First-principles data

Formula  Symmetry  System  Method  Remark  ²⁷Al Fermi contact coupling A_iso [MHz]  ²⁷Al anisotropic hyperfine constant b (A∥ = a + 2b) [MHz]
θ-Al2O3  C2/m, #12  (Va_Al + Mg_Al) complex, charge -1, spin 3/2, on the Al site with 4 O at a mean 1.77 Å and the Al site with 6 O at a mean 1.93 Å, about Cs symmetry, nucleus: Al with 6 O at 1.85 to 1.95 Å, part of the defect, 3.6 Å from the atom with the most spin  PBEsol on HSE06 geometries  the ground state is unsure; the isotropic part lacks core polarization  -3.91  -0.24
wurtzite AlN  P63mc  Ge on Al's site next to a vacancy of Al, charge -1, spin 1/2, about Cs symmetry, nucleus: Al with 4 N at 1.87 to 1.93 Å, 1.87 Å from the atom with the most spin, mean of 2 alike  r2SCAN on HSE06 geometries  the isotropic part lacks core polarization  -27.7  0.68